Calculated properties

a-InGaZnO4 (cooling rate 3 K/ps), Ga atom (bonded to 4 O; 2.90 Å from the defect) at an O vacancy holding one H (charge -1; as H on metal; the missing O was bonded to 2 In, 1 Ga and 1 Zn; nearest metals Zn at 1.7 Å, Ga at 1.7 Å, In at 2.0 Å, In at 2.3 Å and Zn at 3.2 Å) | DFT-r2SCAN (remark: not checked against measurements; a learned potential made the glass; it may ionize in a larger cell; metals trap two of the electrons, and in HSE06 such forms are almost never as stable as charge +1; without the cell's charged background, about 0.2 eV higher per unit of positive charge; with the core hole its sign may differ) | initial-state Ga 1s core-level shift (CLS) from the mean Ga binding energy in the defect-free film -0.29 eV | initial-state gallium 1s core-electron binding energy minus that of the same atom without the defect -0.29 eV